According to HSE06 on r²SCAN geometries, an O atom (bonded to 2 Ga and 1 Zn; 3.05 Å from the defect) at an O vacancy holding one H (charge +1; as H on metal; the missing O was bonded to 1 Ga and 3 Zn; nearest metals Ga at 1.8 Å, Zn at 2.0 Å, Zn at 2.5 Å, Zn at 2.7 Å and Ga at 3.2 Å) in amorphous Ga-Zn oxide (Ga:Zn = 1:5) (remark: such values missed their lab check; a learned potential made the glass) has a quadrupole coupling C_Q of ¹⁷O of 4.85 MHz.
According to LAK on r²SCAN geometries, an O atom (bonded to 2 Ga and 1 Zn at 1.86 to 2.02 Å) in In-Ga-Zn oxide (amorphous, 1:3:6 metal atomic ratio) (defect-free quenched configuration #7) (remark: such values missed their lab check; a learned potential made the glass) has a quadrupole coupling C_Q of ¹⁷O of 5.33 MHz.
At the DFT (r2SCAN) level, an O atom (bonded to 2 In and 2 Ga; to 1 In and 2 Ga without the defect; 3.42 Å from the defect) at an O vacancy (charge 0; the missing O was bonded to 2 Ga and 1 Zn; nearest metals Ga at 0.9 Å, Ga at 2.0 Å, Zn at 2.2 Å, Zn at 2.9 Å and Ga at 3.2 Å) in In-Ga-Zn oxide (amorphous, 2:3:1 metal atomic ratio) (remark: such values missed their lab check; a learned potential made the glass; includes a lasting rearrangement of the glass; the sign means little, as η is near 1) shows a quadrupole coupling C_Q of ¹⁷O of -2.37 MHz and a field-gradient asymmetry η of 0.95.
At the HSE06 on r²SCAN geometries level, an O atom (bonded to 3 In and 1 Zn; 3.37 Å from the defect) at interstitial H (charge -1; as H on metal; nearest metals Zn at 1.7 Å, Ga at 1.8 Å, In at 2.6 Å, Ga at 3.0 Å and Zn at 3.0 Å) in amorphous In-Ga-Zn oxide (In:Ga:Zn = 2:1:3) (remark: such values missed their lab check; a learned potential made the glass; usually not the lowest form at this charge; the sign means little, as η is near 1) shows a quadrupole coupling C_Q of ¹⁷O of -2.18 MHz.
According to LAK on r²SCAN geometries, an O atom (bonded to 1 In and 2 Ga; 3.85 Å from the defect) at an O vacancy with one H 2.0 Å away (charge -1; as H on metal; the missing O was bonded to 1 In and 2 Ga; the metals nearest to the vacant site are Ga at 1.5 Å, In at 1.6 Å, Ga at 2.3 Å, Ga at 3.3 Å and Zn at 3.6 Å) in In-Ga-Zn oxide (amorphous, 1:4:1 metal atomic ratio) (remark: such values missed their lab check; a learned potential made the glass; metals trap two of the electrons, and in HSE06 such forms are almost never as stable as charge +1) has a quadrupole coupling C_Q of ¹⁷O of 6.59 MHz.
According to DFT (r2SCAN), an O atom (bonded to 2 In and 1 Zn; to 3 In and 1 Zn without the defect; 2.69 Å from the defect) at an O vacancy holding two H (charge +2; as one H on metal and a hydroxyl; the missing O was bonded to 4 In; nearest metals In at 2.1 Å, In at 2.3 Å, In at 2.3 Å, In at 2.6 Å and Ga at 3.5 Å) in amorphous In-Ga-Zn oxide (In:Ga:Zn = 3:1:2) (remark: such values missed their lab check; a learned potential made the glass) has a quadrupole coupling C_Q of ¹⁷O of 1.42 MHz and a field-gradient asymmetry η of 0.34.
According to DFT (r2SCAN), an O atom (bonded to 3 Ga; 2.76 Å from the defect) at an O vacancy holding one H (charge +1; as H on metal; the missing O was bonded to 2 Ga and 1 Zn; nearest metals Ga at 1.6 Å, Zn at 2.6 Å, Ga at 2.7 Å, Ga at 2.9 Å and Ga at 3.1 Å) in amorphous In-Ga-Zn oxide (In:Ga:Zn = 1:2:1) (remark: such values missed their lab check; a learned potential made the glass) has a quadrupole coupling C_Q of ¹⁷O of 5.84 MHz and a field-gradient asymmetry η of 0.07.
At the LAK on r²SCAN geometries level, an O atom (bonded to 4 In; to 3 In and 1 Ga without the defect; 3.02 Å from the defect) at an O vacancy (charge 0; the missing O was bonded to 3 In and 1 Ga; nearest metals In at 1.5 Å, In at 2.4 Å, Ga at 2.5 Å, In at 2.6 Å and In at 2.8 Å) in indium gallium oxide (amorphous, 3 In per 1 Ga) (remark: such values missed their lab check; a learned potential made the glass; it may ionize in a larger cell; includes a lasting rearrangement of the glass; the sign means little, as η is near 1) shows a quadrupole coupling C_Q of ¹⁷O of -2.11 MHz.
According to DFT (r2SCAN), an O atom (bonded to 1 In and 2 Ga; 2.59 Å from the defect) at an O vacancy with one H 3.4 Å away (charge -1; as H on metal; the missing O was bonded to 2 Ga and 2 Zn; the metals nearest to the vacant site are Zn at 1.3 Å, Zn at 1.6 Å, Ga at 2.3 Å, In at 2.8 Å and Ga at 3.2 Å) in amorphous InGaZnO4 (cooled at 3 K/ps) (remark: such values missed their lab check; a learned potential made the glass; it may ionize in a larger cell; metals trap two of the electrons, and in HSE06 such forms are almost never as stable as charge +1) has a quadrupole coupling C_Q of ¹⁷O of 4.94 MHz and a field-gradient asymmetry η of 0.48.
At the LAK on r²SCAN geometries level, an O atom (bonded to 2 In and 1 Ga at 1.85 to 2.12 Å) in amorphous In-Ga oxide (In:Ga = 2:1) (defect-free, quenched sample 5) (remark: such values missed their lab check; a learned potential made the glass) shows a quadrupole coupling C_Q of ¹⁷O of 5.17 MHz.
At the r²SCAN with semicore states level, an O atom (bonded to 2 In and 1 Ga at 1.85 to 2.22 Å) in indium gallium oxide (amorphous, 1 In per 1 Ga) (defect-free quenched configuration #7) (remark: such values missed their lab check; a learned potential made the glass) shows a quadrupole coupling C_Q of ¹⁷O of 4.55 MHz.
According to LAK on r²SCAN geometries, an O atom (of a hydroxyl; neighbours In at 2.13 Å (which has 6 O), In at 2.16 Å (6 O); H at 0.992 Å; 0.99 Å from the defect) at interstitial H (charge +1; as a hydroxyl; nearest metals In at 2.6 Å, In at 2.7 Å, In at 3.0 Å, In at 3.1 Å and In at 3.1 Å) in indium zinc oxide (amorphous, 2 In per 1 Zn) (remark: such values missed their lab check; a learned potential made the glass; includes a lasting rearrangement of the glass; the sign means little, as η is near 1) has a quadrupole coupling C_Q of ¹⁷O of -5.03 MHz and a field-gradient asymmetry η of 0.82.
According to DFT (r2SCAN), an O atom (bonded to 2 Ga and 1 Zn; 3.06 Å from the defect) at an O vacancy with one H 2.2 Å away (charge -1; as H on metal; the missing O was bonded to 2 Ga and 1 Zn; the metals nearest to the vacant site are Ga at 1.6 Å, Ga at 1.7 Å, Zn at 2.4 Å, Ga at 3.0 Å and Ga at 3.1 Å) in gallium zinc oxide (amorphous, 5 Ga per 1 Zn) (remark: such values missed their lab check; a learned potential made the glass; metals trap two of the electrons) has a quadrupole coupling C_Q of ¹⁷O of 6.25 MHz and a field-gradient asymmetry η of 0.39.
At the DFT (r2SCAN) level, an O atom (bonded to 3 Ga; 3.49 Å from the defect) at an O vacancy (charge +2; the missing O was bonded to 2 Ga and 2 Zn; nearest metals Ga at 2.1 Å, Zn at 2.2 Å, Ga at 2.4 Å, Ga at 3.5 Å and Zn at 3.5 Å) in gallium zinc oxide (amorphous, 2 Ga per 1 Zn) (remark: such values missed their lab check; a learned potential made the glass; includes a lasting rearrangement of the glass) shows a quadrupole coupling C_Q of ¹⁷O of 4.74 MHz and a field-gradient asymmetry η of 0.16.
At the LAK on r²SCAN geometries level, an O atom (bonded to 1 In and 2 Ga at 1.81 to 2.08 Å) in indium gallium oxide (amorphous, 1 In per 5 Ga) (defect-free quenched configuration #8) (remark: such values missed their lab check; a learned potential made the glass) shows a quadrupole coupling C_Q of ¹⁷O of 5.72 MHz.
At the HSE06 on r²SCAN geometries level, an O atom (bonded to 4 In; 3.89 Å from the defect) at interstitial H (charge +1; as a hydroxyl; nearest metals In at 2.6 Å, In at 2.7 Å, Ga at 2.7 Å, In at 2.8 Å and In at 3.0 Å) in In-Ga-Zn oxide (amorphous, 2:1:2 metal atomic ratio) (remark: such values missed their lab check; a learned potential made the glass) shows a quadrupole coupling C_Q of ¹⁷O of -3.01 MHz.